DFT results

Q: What does r2SCAN ΔSCF on r2SCAN+rVV10 geometries give for an F atom (bonded to C; F-C 1.37 Å; one of 4 alike) of intact adsorbed hexafluorobutadiene on Si-terminated bare CoSi2(111) surface (outermost trilayer Si-Co-Si) (areal coverage of 0.91 per square nanometer) (remark: not checked against measurements; at best metastable, as a reacted form is lower)?
A: The core-level F 1s binding-energy shift (relative to F bonded to C in gaseous C4F6, F-C 1.31 Å, after adding the adsorbate-free surface's work function) is -3.62 eV, the initial-state part of the F 1s shift (relative to F bonded to C in gaseous C4F6, F-C 1.31 Å, after adding the adsorbate-free surface's work function) is -1.24 eV and the final-state (screening) part of the F 1s shift (relative to F bonded to C in gaseous C4F6, F-C 1.31 Å, after adding the adsorbate-free surface's work function) is -2.38 eV.

Task: estimate the PBEsol + non-self-consistent spin-orbit coupling on rescaled r2SCAN geometries result for a freestanding 4.01 nm (110) film of RuAl (Pm-3m, #221) (19-monolayer film, J ∥ [001], 300 K) (remark: not checked against measurements; a slightly lower magnetic state may exist).
Answer: ballistic conductance per width 61.7 G₀/nm, ballistic conductance per cross-sectional area 1.20 ×10¹⁵ S/m², ratio to the bulk's ballistic conductance per area 0.945 and ratio to the bulk's conductivity (at the same constant relaxation time) 0.786

Q: What does r2SCAN give for an O atom (neighbours In at 2.05 Å (which has 5 O), In at 2.09 Å (5 O), In at 2.18 Å (5 O); 2.56 Å from the defect) at an O vacancy holding one H (charge +1; as H on metal; the missing O was bonded to 3 In and 1 Ga; nearest metals Ga at 1.8 Å, In at 2.2 Å, In at 2.5 Å, In at 2.8 Å and In at 3.6 Å) in amorphous multicomponent oxide with In, Ga and Zn cations in a mole ratio of 10:1:1 (remark: such values missed their lab check; a learned potential made the glass; the structure isn't a minimum in HSE06)?
A: The quadrupole coupling C_Q of ¹⁷O is 5.65 MHz and the field-gradient asymmetry η is 0.81.

Q: What does HSE06+D3(BJ) give for an O vacancy with added 2 H near the interface of amorphous Al2O3 on SnO(001) (in the SnO, 2.7 Å away from interface 1) (remark: one site in one model; shallow levels aren't counted; the passivant doesn't stay bonded at the defect; includes a wider rearrangement of the stack)?
A: The stable charge across the gap of SnO is 3 e.

Task: estimate the r2SCAN result for interstitial Zn diffusion in TiSi2 (Cmcm, #63) (cell edges ordered a < c < b).
Answer: Bader charge of Zn (in the lowest state) -0.75 e, magnetic moment of Zn (in the lowest state) 0 μB, relaxation volume (in the lowest state) 20.4 Å³, shortest Zn-Si distance (in the lowest state) 2.19 Å and shortest Zn-Ti distance (in the lowest state) 2.76 Å

Q: What does RPBE//r2SCAN+rVV10 give for the reaction O-H* + Sn(tBu)(NMe2)3 → O-Sn(tBu)(NMe2)2* + HNMe2 (first ligand exchange) on hydroxylated α-Al2O3(0001), with 15.3 bridging OH per nm² (cell area 1.37 nm²) (remark: not checked against measurements)?
A: The adsorption energy before reaction (negative if bound) is 0.81 eV, the reaction energy (from the separated reactants to the separated products, at the best site found) is 0.41 eV and the reaction energy (from the separated reactants to the adsorbed products, before desorption) is 2.17 eV.

Q: What does LAK on r2SCAN geometries give for an O atom (bonded to 2 In and 2 Zn; 4.00 Å from the defect) at two interstitial H from a split H2 (charge 0; as one H on metal and a hydroxyl; the metals nearest to either H are Zn at 1.6 Å, Zn at 1.9 Å, Ga at 2.3 Å, Zn at 2.5 Å and In at 2.7 Å) in amorphous multicomponent oxide with In, Ga and Zn cations in a mole ratio of 3:1:2 (remark: such values missed their lab check; a learned potential made the glass; includes a lasting rearrangement of the glass)?
A: The quadrupole coupling C_Q of ¹⁷O is 1.99 MHz.

Task: estimate the r2SCAN+rVV10 result for an adsorbed Ag monomer at a type-B step (triangular microfacet) on Ru(0001) (remark: the slab's magnetism may be an artefact).
Answer: energy at the step's foot relative to the terrace -0.426 eV

Task: estimate the PBEsol on HSE06 geometries result for the La-Y pair (La_Hf–Y_Hf) in HfSiO4 (I4_1/amd, #141) (charge 0, spin 1, about C1 symmetry, nucleus: Y with 8 O at 2.19 to 2.60 Å, part of the defect, 5.77 Å from the atom with the most spin) (remark: the defect's images may have set the spin's place; the isotropic part lacks core polarization).
Answer: isotropic ⁸⁹Y hyperfine coupling a 1.91 MHz and axial ⁸⁹Y hyperfine coupling b (A∥ = a + 2b) -0.98 MHz

Q: What does PBEsol ΔSCF on r2SCAN+rVV10 geometries give for a Si atom (bonded to 2 N and 2 C) of intact adsorbed SiMe2(NMe2)2 on fluorinated wurtzite ZnO(10-10) with 11.9 F per nm² (areal coverage of 0.75 per square nanometer) (remark: not checked against measurements; the surface is metastable, as it has a lower form; a bond of the surface opens)?
A: The core-level Si 2p3/2 binding-energy shift (relative to Si bonded to 2 N and 2 C in gaseous SiMe2(NMe2)2) is 1.65 eV.

Q: What does r2SCAN give for a Ga atom (bonded to 4 O; 3.79 Å from the defect) at an O vacancy holding one H (charge -1; as H on metal; the missing O was bonded to 1 In and 2 Ga; nearest metals Ga at 1.6 Å, In at 1.7 Å, Ga at 2.2 Å, Ga at 3.3 Å and In at 3.4 Å) in amorphous InGaO_x (In/Ga = 1/5) (remark: not checked against measurements; a learned potential made the glass; metals trap two of the electrons, and in HSE06 such forms are almost never as stable as charge +1; includes a lasting rearrangement of the glass; without the cell's charged background, about 0.2 eV higher per unit of positive charge; with the core hole its sign may differ)?
A: The initial-state Ga 1s binding-energy shift (relative to its element's mean in the defect-free film) is 0.14 eV and the initial-state Ga 1s binding-energy shift (relative to the same atom without the defect) is -0.21 eV.

Q: What does r2SCAN ΔSCF on HSE06 geometries give for a Si atom (bonded to 3 N at 1.82 to 1.93 Å; 5.5 Å from the defect's centre; 2.1 Å into the amorphous Si3N4 from the interface) at a Si dangling bond (backed by three N) with Al in place of the Si (charge -3; spin moment 1 μB; 2.1 Å into the amorphous Si3N4 from the interface) in a stack of SiO2-covered Si3N4 (remark: atoms' shifts narrowly missed their lab check; one small model of the interface; the mean of any spin-split line; the frozen core made Si's shifts 12% too large in test molecules)?
A: The core-level Si 2p binding-energy shift (relative to the same atom without the defect) is -4.04 eV.